First-principles data

PBEsol predicts that the (100) surface plane of magnesium lanthanum iridium silicide MgLaIrSi2 in I-4m2 (6.2 Å film) has a calculated band gap of 0.00 eV. HSEsol gives the (100) surface plane of YIrZn intermetallic in Cmcm (6.2 Å film) a calculated band gap of 0.00 eV. PBEsol+SOC gives LaScZnIn in P42/mmc a calculated band gap of 0.00 eV. WC predicts that Ba4SnPbBi5 in Pm has a calculated band gap of 0.00 eV. HSE12s gives the (11-20) ordered K2Mg0.5Cd0.5Sn surface in P-6m2 (13.0 Å film) (remark: doubtful: the gap is so narrow that the bands may be crossed or inverted) a calculated band gap of 0.13 eV. r2SCAN gives SnSi8C in Cm a calculated band gap of 0.00 eV. PBEsol gives the (100) Ba2CdB2O6 surface in C2/m (12.7 Å film) a calculated band gap of 2.68 eV. GW (G0W0@PBE) predicts that the potassium rubidium bromide K5RbBr6 in Cm has a calculated band gap of 6.60 eV. HSEsol predicts that a sheet of VTeI in P21/m (1 layer) has a calculated band gap of 1.07 eV. LDA gives the (110) surface plane of Mg4Au3Ga intermetallic in P4/mmm (9.3 Å film) a calculated band gap of 0.00 eV. HSE06 predicts that the (10-10) surface of YNb2B6 in P6/mmm (4.7 Å film) has a calculated band gap of 0.00 eV. r2SCAN predicts that ordered AgInSe0.5Te1.5 in C2 has a calculated band gap of 0.47 eV. r2SCAN predicts that Zr2Nb2Ta4Si3Ge in I4mm has a calculated band gap of 0.00 eV. HSE06 predicts that the (110) surface plane of CoPtNi2Al2 intermetallic in P4mm (8.0 Å film) has a calculated band gap of 0.00 eV. HISS gives a (001)-cut slab of Au2Ga5 intermetallic (about 10 Å thick (on the ordered crystal's own axes), with Ag for the outermost Au) a calculated band gap of 0.00 eV. HSE06 predicts that ZrSSe in Pnma has a calculated band gap of 0.26 eV. Experimentally, ZrSSe (P-3m1) has a band gap of 1.46 eV (single crystal, n-type, approximate).